First-principles data

[r2SCAN+rVV10] ZrTaC2 in No. 166, 1 + 1 superlattice: volume per atom = 11.9 Å³/atom
[DFT-PBEsol] ordered Hf2Zr1.5Ti1.5Rh in No. 166, 2 + 2 superlattice: volume per atom = 18.9 Å³/atom
[DFT-r2SCAN] ordered ScHf0.5Ti0.5RuCo in No. 99, 1 + 1 superlattice: volume per atom = 15.6 Å³/atom
[DFT-r2SCAN] Co2CuAl2 in I4mm: volume per atom = 11.4 Å³/atom
[r2SCAN+D3(BJ)] TaSeS in No. 166, 2 + 2 superlattice: volume per atom = 21.1 Å³/atom
[DFT-r2SCAN] Sn3Pb3S2Te4 in No. 6: volume per atom = 31.5 Å³/atom
[PET-OMat-S (machine-learned potential)] Pt2CuAl3 in No. 65: volume per atom = 14.3 Å³/atom
[DFT-PBEsol] Y2RuZnB in No. 123: volume per atom = 19.5 Å³/atom
[DFT-HSE06] chalcopyrite MgSiAs2: volume per atom = 23.3 Å³/atom
[DFT-r2SCAN] ordered Mg0.5Cd0.5Te0.5Se0.5 in No. 99, 2 + 2 superlattice: volume per atom = 24.8 Å³/atom
[DFT-r2SCAN] VSn in No. 191: volume per atom = 19.7 Å³/atom
[rev-vdW-DF2] GeSeS in No. 7, 1 + 1 superlattice: volume per atom = 26.1 Å³/atom